Computed values

compound & system & functional & remark & log10 of the rate of passage through the TS in s⁻¹ per free site from the gas-phase reactant at 1 Torr and 25 °C & log10 of the rate of passage through the TS in s⁻¹ per free site from the gas-phase reactant at 1 Torr and 250 °C & log10 of the rate of passage through the TS in s⁻¹ per free site from the gas-phase reactant at 1 Torr and 600 °C \\
\hline
Si(100)-(2×1), with one Cl on each dimer atom & etch step (*Si)2(*SiCl)SnCl + Cl2(g) → (*Si)(*SiCl)SnCl2 + *SiCl (Cl2 breaking the Sn-Si back bond; Sn in place of the reacting Si atom), 1.18 nm² cell & transition-state theory on RPBE//r2SCAN+rVV10 & r2SCAN+rVV10 missed its lab check on barriers; a higher saddle may lie on the way; a lower path may exist & -19.0 & -10.0 & -5.0 \\